Compound & Space group & Functional & net spin moment [μ_B/atom] & experiment \\
\hline
gallium tin oxide Ga$_{4}$SnO$_{8}$ & No. 12 & r2SCANh & 0.0 & - \\
Ba$_{2}$ZnGe$_{2}$O$_{7}$ & No. 113 & r2SCAN+U & 0.0 & - \\
mercury rhenium oxide Hg$_{5}$Re$_{2}$O$_{10}$ & No. 14 & r2SCAN+rVV10 & 0.0 & - \\
calcium titanium tin oxide CaTi$_{2}$SnO$_{6}$ & No. 26 & r2SCAN+rVV10 & 0.0 & - \\
2H-barium nickelate & No. 194 & r2SCAN+U+rVV10 & 0.0 & - \\
sodium copper arsenide Na$_{2}$CuAs & No. 63 & r2SCAN & 0.0 & - \\
Sc$_{2}$TiRe$_{3}$ intermetallic & No. 166 & r2SCAN & 0.0 & - \\
nickel vanadium sulfide NiV$_{3}$S$_{6}$ & No. 2 & r2SCAN & 0.3 & - \\
indium aluminum nitride InAlN$_{2}$ & No. 33 & r2SCANh & 0.0 & - \\
CaCu5-type GdFe$_{5}$ & - & r2SCAN & 0.8 & saturation moment per atom = 0.833 μB (hexagonal) \\
brookite titanium dioxide & - & HSE06 & 0.0 & - \\
monoclinic fergusonite lutetium niobate & - & HSE06 & 0.0 & - \\
Hf$_{2}$Pt$_{3}$ intermetallic & No. 139 & r2SCAN+rVV10 & 0.0 & - \\
silver tantalum telluride AgTa$_{2}$Te$_{4}$ & No. 6 & r2SCAN & 0.0 & - \\
CsAsCl$_{4}$ & No. 57 & r2SCAN & 0.0 & - \\
alumotantite (aluminum tantalate) & - & r2SCANh & 0.0 & - \\